{"compound": "GaInZnO4", "space_group": "R3m", "system": "substitutional Ti impurity at the In site (TiIn), under the most favourable growth conditions for the dopant, Δμ_Ti = -3.92 eV and Δμ_In = -0.02 eV relative to the elemental phases", "method": "r2SCAN with HSE06 band edges + a polaron self-interaction correction", "remark": "not checked against measurements", "formation energy with Fermi level at valence band top (charge 0) [eV]": 0.60}
{"compound": "corundum-type Ga2O3", "system": "substitutional C impurity at the Ga site (CGa), under the most favourable growth conditions for the dopant, Δμ_C = 0 eV and Δμ_Ga = -2.11 eV relative to the elemental phases", "method": "r2SCAN with HSE06 band edges", "remark": "not checked against measurements", "formation energy with Fermi level at valence band top (charge +1) [eV]": -0.71, "formation energy with Fermi level at valence band top (charge -1) [eV]": 9.16, "formation energy with Fermi level in mid gap [eV]": 1.61}
{"compound": "monoclinic HfO2", "space_group": "P21/c", "system": "interstitial H, in the growth that favours it most, with chemical potentials relative to the elements of -0.71 eV for H", "method": "r2SCAN with HSE06 band edges", "remark": "a lower state may be missing; not checked against measurements", "formation energy with Fermi level at valence band top (charge +1) [eV]": -1.81, "formation energy with Fermi level at valence band top (charge -1) [eV]": 6.00, "formation energy with Fermi level in mid gap [eV]": 1.03}
{"compound": "ZrHfO4", "space_group": "P2_1", "system": "substitutional S impurity at the O site (SO), chemically ordered alloy, host site 2a with 2 Zr/1 Hf/1 O coordination, d_avg = 2.21 Å, in the growth limit that most favors the defect, μ_S = -0.11 eV and μ_O = -2.95 eV vs. the elements", "method": "r2SCAN with HSE06 band edges", "remark": "not checked against measurements", "formation energy with Fermi level at valence band top (charge +3) [eV]": -2.07, "formation energy with Fermi level at valence band top (charge +2) [eV]": -1.39, "formation energy with Fermi level at valence band top (charge +1) [eV]": 0.76, "formation energy with Fermi level at valence band top (charge 0) [eV]": 2.29, "formation energy with Fermi level in mid gap [eV]": 2.29}